With DFT (r2SCAN), we obtain for hercynite (iron aluminate) an E_f of -2.7 eV atom⁻¹. In experiments on FeAl2O4 (Fd-3m), the formation enthalpy is -1995.3 kJ/mol, or -2.9543 eV/atom (298 K). With DFT (PBE), we obtain for spinel ZnCr2Se4 an E_f of -0.6 eV atom⁻¹. With DFT (r2SCAN), we obtain for PrZnH (space group P4/mmm) an E_f of -0.3 eV atom⁻¹. Calculations on sodium ferrate (Na2FeO4) (space group Cmcm) with r²SCAN+U yield an E_f of -1.3 eV atom⁻¹. When Na2FeO4 (phase not stated) is measured, the formation enthalpy is -251 kcal/mol.